Within r2SCAN meta-GGA, orthorhombic NiRuZnGe (Pmmm) is found to have a ΔH_f of -0.19 eV/atom.
Tutton salt Rb2Mg(SeO4)2·6H2O was studied in r2SCAN meta-GGA, where its abs(C_Q) for Mg equals 4.72 MHz, its Mg NQR frequency ν_NQR (highest line) equals 1.38 MHz, its electric field gradient V_zz at Se equals -1.51 ×10²¹ V/m² and its (V_xx − V_yy)/V_zz at the Se site equals 0.75.
orthorhombic CaPdAl3 (Pnma) was studied in r2SCAN meta-GGA, where its spectral reflectance R(λ) at 450 nm equals 55 %, its spectral reflectance R(λ) at 550 nm equals 55 %, its spectral reflectance R(λ) at 633 nm equals 56 % and its spectral reflectance R(λ) at 650 nm equals 56 %.
Within r2SCAN meta-GGA, orthorhombic SrCaAgSi3 (Fmmm) is found to have a mean Bader basin volume V_Bader of Sr of 18.8 Å^3, a mean Bader basin volume V_Bader of Ca of 15.0 Å^3, a mean Bader basin volume V_Bader of Ag of 26.5 Å^3 and a mean Bader basin volume V_Bader of Si of 25.4 Å^3.